At the PET-OMAD-S (machine-learned potential) level, hafnium zirconate (HfZrO4) (No. 7) shows a mean atomic volume of 11.1 A^3/atom. According to PET-OMat-S+D3(BJ) (machine-learned potential), Hf3ZrO8 (No. 38) (-0.75% (001) biaxial strain) has a mean atomic volume of 11.0 A^3/atom.